{"compound": "cubic BN", "system": "pair made of a vacant N site and Mg incorporated on the B sublattice, charge -2, atom: N with 3 B at 1.49 to 1.51 Å and 1 Mg at 1.90 Å, 1.9 Å from the defect", "method": "r²SCAN ΔSCF", "remark": "such values missed their lab check; the ground state's spin is unsure", "N 1s binding energy shift with respect to the pristine bulk [eV]": -2.69, "initial-state component of the nitrogen 1s XPS chemical shift, referenced to the defect-free host [eV]": -2.88, "core-hole screening component of the nitrogen 1s XPS chemical shift vs. the defect-free crystal [eV]": 0.19}
{"compound": "amorphous Si3N4 with 4.3 NH2 and 4.3 NH per nm²", "system": "etch step (*N)Si(OH)3 + H2O(g) → *NH + Si(OH)4(g) (H2O breaking the last Si-N back bond; once the site has reacted with 2 H2O), at the Si that starts bonded to O at 1.63, O at 1.64, O at 1.64 and N at 1.71 Å, whose 1.71 Å bond breaks, 1.16 nm² cell", "method": "RPBE//r²SCAN+rVV10", "remark": "not checked against measurements; its edge-sharing tetrahedra may be unusually reactive; one patch of a glass that a learned potential made; one site of one small amorphous model; the surface is metastable, as it has a lower form", "E_rxn (non-interacting products minus non-interacting reactants) [eV]": -0.01, "energy of the adsorbed products relative to the separated reactants [eV]": 0.01, "energy required to desorb the volatile reaction product [eV]": -0.02}
{"compound": "(101)-oriented alpha-cristobalite SiO2 with 4.9 Q3 Si-OH surface sites per nm²", "system": "band of the bend of OH bonded to Si (the highest in wavenumber of 3 such; one mode per cell) at the reacting site before the step Zr-O-H* + HfCl4 → Zr-O-HfCl3* + HCl (earlier: ZrCl4 binds at O-H and loses Cl as HCl, then H2O replaces the grafted group's Cl with OH, releasing HCl (three times)), 1.6 nm² per periodic cell", "method": "DFT-PBEsol", "remark": "such values missed their lab check in r2SCAN+rVV10", "harmonic frequency [1/cm]": 1107}
{"compound": "monoclinic HfO2", "space_group": "P2_1/c", "system": "pair made of S incorporated on the O sublattice and Ca incorporated on the Hf sublattice, energetically preferred configuration in each charge state", "method": "DD-r²SCAN", "remark": "not checked against measurements", "E(2−/0) - E_VBM [eV]": 3.10, "∂(ε(0/-2) − E_VBM)/∂P [meV/GPa]": -21, "pressure derivative of the (0/-2) level depth below the conduction-band minimum [meV/GPa]": 29}
{"compound": "GaAs(110) with 1 ML OH atop surface Ga and 1 ML H atop surface As (one per site)", "system": "band of the antisymmetric Si-C stretch of CH3 bonded to Si (mixed with the rock of CH3 bonded to Si; 2 modes per cell) at the reacting site after the step O-H* + SiMe3(NMe2) → O-SiMe3* + HNMe2, 1.4 nm² per periodic cell", "method": "rev-vdW-DF2", "remark": "the product may have lower forms", "bond length averaged over the stretching bonds [Å]": 1.880}
{"compound": "Al(Me-amd)Cl2* on Al-terminated NiAl(100)", "system": "Me-amd: N,N'-dimethylacetamidinate", "method": "optB88-vdW//rev-vdW-DF2", "remark": "the same calculation in rev-vdW-DF2 missed its lab check on binding energies", "harmonic-oscillator adsorption free energy at 10 Pa, 200 °C [eV]": -1.91, "harmonic-oscillator adsorption free energy at 10 Pa, 300 °C [eV]": -1.55, "harmonic-oscillator adsorption free energy at 10 Pa, 400 °C [eV]": -1.20}
{"compound": "amorphous gallium-zinc oxide (1:5 Ga:Zn)", "system": "O atom (bonded to 4 Zn; 2.89 Å from the defect) at an O vacancy holding one H (charge -1; as H on metal; the missing O was bonded to 4 Zn; nearest metals Zn at 1.9 Å, Zn at 2.0 Å, Zn at 2.1 Å, Zn at 2.2 Å and Zn at 3.4 Å)", "method": "DFT-r2SCAN", "remark": "not checked against measurements; a learned potential made the glass; it may ionize in a larger cell; metals trap two of the electrons, and in HSE06 such forms are almost never as stable as charge +1; without the cell's charged background, about 0.2 eV higher per unit of positive charge; with the core hole its sign may differ", "initial-state O 1s core-level binding energy shift relative to the O average in the defect-free film [eV]": -0.20, "initial-state O 1s core-level binding energy shift relative to the same atom in the defect-free structure [eV]": -0.12}
{"compound": "OH on As's site in free-standing monolayer arsenene (buckled honeycomb)", "method": "r²SCAN+rVV10", "remark": "depends on the cell's size; not checked against measurements", "formation energy when neutral (from O2 gas, H2 gas and solid As) [eV]": -0.81, "ΔH_f (q = 0) with the monolayer as the As reservoir and the elements as the other reservoirs [eV]": -0.72}
{"compound": "amorphous In-Ga oxide (In:Ga = 1:5)", "system": "Ga atom (with a share of the trapped electrons; neighbours O at 1.86, 1.91 and 1.96 Å; nearest metal Ga at 2.42 Å; 1.7 Å from the defect) at an O vacancy (charge 0; the missing O was bonded to 3 Ga; nearest metals Ga at 1.7 Å, Ga at 2.2 Å, Ga at 2.2 Å, Ga at 3.4 Å and Ga at 3.5 Å)", "method": "DFT-r2SCAN", "remark": "a learned potential made the glass; includes a lasting rearrangement of the glass", "gain ΔN_s in sphere-integrated s-state occupation, referenced to the same atom in the defect-free system": 0.10}
{"compound": "amorphous 2:1:1 indium-gallium-zinc oxide", "system": "Ga atom (with a share of the trapped electrons; neighbours O at 1.85, 1.85 and 2.00 Å; nearest metal Ga at 2.43 Å; 1.7 Å from the defect) at an O vacancy (charge 0; the missing O was bonded to 1 In and 2 Ga; nearest metals Ga at 1.1 Å, Ga at 1.7 Å, In at 2.6 Å, In at 3.0 Å and Zn at 3.3 Å)", "method": "HSE06 ΔSCF on r²SCAN geometries", "remark": "not checked against measurements; a learned potential made the glass", "E_B(Ga 2p) − ⟨E_B(Ga 2p, defect-free film)⟩ [eV]": -0.59}
{"compound": "cubic PtAl2", "space_group": "Fm-3m", "system": "interstitial I (I_i) diffusion, in its equilibrium configuration I kicks out a host Pt atom and occupies its site", "method": "PBEsol on rescaled r²SCAN geometries", "remark": "not checked against measurements; the lowest interstitial has a host atom off its site, which may take a high barrier to reach; in the undisturbed crystal it would dissolve less, bind to vacancies much more strongly and perhaps move faster", "migration barrier for 3D diffusion without ZPE correction [eV]": 2.44, "migration energy E_m for three-dimensional diffusion including r2SCAN ZPE [eV]": 2.44}
{"compound": "an As vacancy near the interface of Al2O3 on As-terminated GaAs(001)", "system": "3.6 Å into the GaAs from interface 1, the upper As-terminated (001) face of GaAs against Al2O3, at a site bonded to 4 Ga", "method": "DFT-HSE06", "remark": "one site in one model; one charge is only metastable; includes a wider rearrangement of the stack; the defect moves or rebonds away from this site; this method missed its lab check; includes rebonding", "ΔQ between the relaxed geometries of charge states +3 and +1 [amu^½ Å]": 20.1}